DFT results

| Crystal | Space group | Case | Functional | Remark | Highest Γ-point phonon frequency [cm⁻¹] |
|---|---|---|---|---|---|
| Cu2ScLaO2Te2 | P4mm | - | HSE | without LO-TO splitting | 456 |
| ordered Sn0.5Ge0.2Si0.3 | Imm2 | under biaxial strain of -2.4% in the (100) plane | r²SCAN | without LO-TO splitting | 422 |